First-principles data

crystal  symmetry  case  method  remark  result
monoclinic HfO2  P21/c, No. 14  nitrogen on the oxygen site neighboring strontium on the hafnium site (N_O–Sr_Hf), charge +2, spin 1/2, on the O site with 3 Hf at a mean 2.08 Å, about C1 symmetry, nucleus: Sr with 7 O at 2.27 to 3.03 Å and 1 N at 2.99 Å, part of the defect, 2.99 Å from the atom with the most spin  PBEsol on HSE06 geometries  the isotropic part lacks core polarization  isotropic ⁸⁷Sr hyperfine coupling constant 0.34 MHz; axial hyperfine constant b(⁸⁷Sr) (with A∥ = a + 2b) -0.13 MHz
wurtzite AlN with Ca on 8.33% of the cation sites and Hf on 8.33% of the cation sites  -  (0001) film at -2% biaxial strain, one quasi-random Al40Ca4Hf4N48 cell, lowest unconstrained path found for polarization reversal in 48 formula units  HSE06 on r2SCAN+rVV10 geometries  not checked against measurements  barrier height for polarization switching 76.2 meV per formula unit